We ran DD-r2SCAN on interstitial Ta in monoclinic HfO2 (space group P21/c) (net spin 1 μB at charge -2 and 0 μB at charge -3) (remark: one charge is never the lowest (negative U); the carrier changes its orbital on the way; such barriers missed their lab check, and real ones can be far lower) and found that its classical capture barrier from the configuration-coordinate curves (electron capture at charge -2) is 0.08 eV and its Marcus capture barrier (electron capture at charge -2) is 0.03 eV.
We ran HSE06 on P_O in InGaZnO4 (space group #10) (cation-ordered cell, O site with 3 In + 1 Zn neighbours and average bond length 2.12 Å, M = 1 μB at charge +4, M = 0 μB at charge +3) (remark: it has rearranged away from the named sites; one charge is never the lowest (negative U); an unsure charge correction; one vibration describes it poorly; from an extrapolated curve; such barriers missed their lab check, and real ones can be far lower) and found that its classical capture barrier from the configuration-coordinate curves (electron capture at charge +4) is 0.01 eV, its Marcus capture barrier (electron capture at charge +4) is 0.00 eV and its Marcus capture barrier (hole capture at charge +3) is 0.12 eV.
When B_i in Si (spin-polarized, total moment 1 μB at charge state 0 and 0 μB at charge state -1) is calculated with r2SCAN (remark: one charge is never the lowest (negative U); from an extrapolated curve; such barriers missed their lab check, and real ones can be far lower), the classical capture barrier from the configuration-coordinate curves (hole capture at charge -1) is 0.18 eV.
We ran DD-r2SCAN on Si_N in GaN (spin-polarized, total moment 0 μB at charge state +5 and 1 μB at charge state +4) (remark: it has rearranged away from the named sites; one charge is never the lowest (negative U); the same atoms are lower as another defect; an unsure charge correction; the carrier changes its orbital on the way; from an extrapolated curve; such barriers missed their lab check, and real ones can be far lower) and found that its classical capture barrier from the configuration-coordinate curves (electron capture at charge +5) is 1.54 eV.
When Be on Si's site next to interstitial H in 4H-SiC (space group P63mc) (on the quasi-cubic site of Si, net spin 1 μB at charge 0 and 0 μB at charge -1, in a metastable form at charge -1) is calculated with DD-r2SCAN (remark: from an extrapolated curve; such barriers missed their lab check, and real ones can be far lower), the classical capture barrier from the configuration-coordinate curves (hole capture at charge -1) is 0.03 eV and the Marcus capture barrier (hole capture at charge -1) is 0.00 eV.
When V_Si in zinc-blende Si0.5Ge0.5 (atomically ordered alloy, net magnetization 1 μB/cell (q = +1), 0 μB/cell (q = 0)) is calculated with DD-r2SCAN (remark: the spin is unsure; a lower electronic state was found; from an extrapolated curve; such barriers missed their lab check, and real ones can be far lower), the classical capture barrier from the configuration-coordinate curves (hole capture at charge 0) is 0.00 eV and the Marcus capture barrier (hole capture at charge 0) is 0.00 eV.
We ran HSE06 on O_i in bixbyite In2O3 (space group #206) (spin-polarized, total moment 1 μB at charge state +1 and 0 μB at charge state 0) (remark: the host also self-traps holes; from an extrapolated curve; such barriers missed their lab check, and real ones can be far lower) and found that its classical capture barrier from the configuration-coordinate curves (hole capture at charge 0) is 0.01 eV and its Marcus capture barrier (hole capture at charge 0) is 0.02 eV.
We ran DD-r2SCAN on Cd_Al in sapphire (Al2O3) (spin-polarized, total moment 2 μB at charge state +1 and 1 μB at charge state 0) (remark: such barriers missed their lab check, and real ones can be far lower) and found that its classical capture barrier from the configuration-coordinate curves (hole capture at charge 0) is 0.17 eV and its Marcus capture barrier (hole capture at charge 0) is 0.09 eV.
When Si_N in AlN (spin-polarized, total moment 3 μB at charge state +2 and 2 μB at charge state +1) is calculated with HSE06 (remark: the spin is unsure; such barriers missed their lab check, and real ones can be far lower), the classical capture barrier from the configuration-coordinate curves (hole capture at charge +1) is 0.37 eV and the Marcus capture barrier (hole capture at charge +1) is 0.30 eV.
When interstitial F in monoclinic ZrO2 (space group P21/c) (net spin 2 μB at charge +1 and 1 μB at charge 0, in a metastable form at charge +1) is calculated with DD-r2SCAN (remark: the same atoms are lower as another defect; the carrier changes its orbital on the way; the host also self-traps holes; from an extrapolated curve; such barriers missed their lab check, and real ones can be far lower), the classical capture barrier from the configuration-coordinate curves (hole capture at charge 0) is 0.05 eV.
We ran HISS on Ir_Si in α-quartz SiO2 (space group #154) (μ_tot(q = 0) = 3 μB, μ_tot(q = -1) = 2 μB, q = -1 in a metastable atomic configuration) (remark: from an extrapolated curve; such barriers missed their lab check, and real ones can be far lower) and found that its classical capture barrier from the configuration-coordinate curves (electron capture at charge 0) is 2.49 eV.
We ran r2SCAN on H_i in hexagonal La2O3 (space group #164) (μ_tot(q = 0) = 1 μB, μ_tot(q = -1) = 0 μB, q = 0 in a metastable atomic configuration) (remark: one charge is never the lowest (negative U); such barriers missed their lab check, and real ones can be far lower) and found that its classical capture barrier from the configuration-coordinate curves (electron capture at charge 0) is 0.72 eV.
When Ag_Ga in monoclinic Ga2O3 (Ga site, CN = 6 (O), d_avg = 2.00 Å, M = 1 μB (q = -1), 0 μB (q = -2)) is calculated with DD-r2SCAN (remark: the host also self-traps holes; from an extrapolated curve; such barriers missed their lab check, and real ones can be far lower), the classical capture barrier from the configuration-coordinate curves (hole capture at charge -2) is 2.03 eV.
When H_i–C_Ge in Ge (μ_tot(q = 0) = 1 μB, μ_tot(q = -1) = 0 μB, q = 0 in a metastable atomic configuration) is calculated with DD-r2SCAN (remark: it has rearranged away from the named sites; from an extrapolated curve; such barriers missed their lab check, and real ones can be far lower), the classical capture barrier from the configuration-coordinate curves (electron capture at charge 0) is 0.06 eV, the Marcus capture barrier (electron capture at charge 0) is 0.11 eV, the classical capture barrier from the configuration-coordinate curves (hole capture at charge -1) is 0.02 eV and the Marcus capture barrier (hole capture at charge -1) is 0.03 eV.
We ran HISS on Sb on N's site in β-Si3N4 (space group P63/m) (on the N site with 3 Si neighbours at a mean 1.74 Å, net spin 1 μB at charge +1 and 0 μB at charge 0) (remark: it has rearranged away from the named sites; one charge is never the lowest (negative U); from an extrapolated curve; such barriers missed their lab check, and real ones can be far lower) and found that its classical capture barrier from the configuration-coordinate curves (hole capture at charge 0) is 0.36 eV.
We ran DD-r2SCAN on W_Hf in ordered Hf0.5Zr0.5O2 (space group #7) (spin-polarized, total moment 3 μB at charge state -1 and 2 μB at charge state -2) (remark: one charge is never the lowest (negative U); from an extrapolated curve; such barriers missed their lab check, and real ones can be far lower) and found that its classical capture barrier from the configuration-coordinate curves (electron capture at charge -1) is 0.02 eV and its Marcus capture barrier (electron capture at charge -1) is 0.03 eV.